DFT results

Cd3MgS3Se (Pmm2, no. 25) by GGA-PBEsol -> electron effective mass m* 0.14 mₑ
CsRbNbVN4 (F-43m, no. 216) by HSE -> density ρ 4.466 g/cc, average distance from each atom to its closest neighbor 2.239 angstrom, lattice parameter a 8.537 angstrom, mean bond length at the V site for 4-fold coordination 1.783 angstrom, mean bond length at the Nb site for 4-fold coordination 1.913 angstrom
LiPd2 (Fd-3m, no. 227), neutral vacant Pd site (Va_Pd), 24-atom supercell by HSE -> density of states within about 0.4 eV of the Fermi energy 0.390 states/eV per atom
TiTaWAl(110) surface (F-43m, no. 216), 6.7-Å-thick slab by GGA-PBEsol -> specific surface energy 2.43 J/m^2
CaAg2In5 (Immm) by HSE -> density of states within about 0.4 eV of the Fermi energy 0.275 states/eV per atom
double perovskite Ba2CaTeO6(110) surface, 11.8-Å-thick slab by r²SCAN -> EA 2.52 eV
Nb3Al2 (P4/mbm, no. 127) by mBEEF -> density of states within about 0.2 eV of the Fermi energy 0.401 states/eV per atom
PdPtCo2Ge2 (P4mm, no. 99), neutral Co antisite on the Pt site (Co_Pt), 24-atom cell, μi = μi(pure element) by GGA-PBEsol -> energy of formation 0.93 eV
HfTa4VC4 (P2/m, no. 10), neutral C self-interstitial (C_i), 30-atom supercell by r²SCAN -> density of states within about 0.4 eV of the Fermi energy 0.372 states/eV per atom
Sr3NbAl2O9 (P-3m1), neutral Sr vacancy (site 2 of 2), 45-atom cell, from the pure elements by r²SCAN -> energy of formation 9.65 eV
BaSr3Cu2Si4O14 (Cm, no. 8) by r²SCAN (remark: doubtful) -> harmonic mean of the directional hole effective masses 2.279 mₑ
CsVCl6 (F-43m, no. 216), Mo substitutional on vanadium (Mo_V), 1 in every 4 substituted by PET-OMat-S (machine-learned potential) -> energy of substitution 0.65 eV
BeHg2ZnSeTe3 (Pm) by GGA-PBEsol -> G_VRH 20.44 GPa, Hill-averaged Young's modulus 53.82 GPa, highest Γ-point phonon frequency of the simulation cell 483.7 cm⁻¹, E_mix (ref. Hg3ZnSeTe3 and Be3ZnSeTe3, both Pmm2) 14.07 meV atom⁻¹, Hill-averaged Poisson ratio 0.317, vL (polycrystal) 3.307 km/s
SC16 gallium arsenide (Pa-3, no. 205), Te substitutional on Ga (Te_Ga), 1 in every 32 substituted by PET-OMAD-S (machine-learned potential) -> energy of substitution 1.55 eV
PtNi3(010) surface (C2/m, no. 12), 6.5-Å-thick slab by GGA-PBEsol -> specific surface energy 2.49 J/m^2
filled skutterudite EuFe4Sb12 by HSE (remark: not the ground state) -> largest local magnetic moment (spin contribution) 6.894 μ_B